Calculated properties

Compound; Symmetry; Theory; Result
monoclinic LaY2IrI3; P21/m; r2SCAN+rVV10; total magnetic moment per atom 0.00 Bohr magnetons per atom
tetragonal Cd5Te4Cl2; P-4m2; G0W0 with spin-orbit coupling; calculated E_gap 1.67 eV
CrB-type TaB; -; r2SCAN; "lowest principal value of ρe-ph at 300 K from the r2SCAN functional 7.88 uOhm cm; ρ_max/ρ_min over crystal directions in r2SCAN 1.5; phonon-limited resistivity at 77 K from the Ziman formula (r2SCAN) 0.90 uOhm cm; temperature coefficient of resistivity (TCR) due to electron-phonon scattering at 300 K, calculated with r2SCAN 0.44 % per K; r2SCAN Drude scattering time τ at 300 K 20.5 fs; Drude plasma frequency calculated with r2SCAN 5.14 eV"
triclinic CdReCO6; P-1; r2SCAN, of the electrons alone, at long wavelengths; "real part of the refractive index 1.659; birefringence 0.122"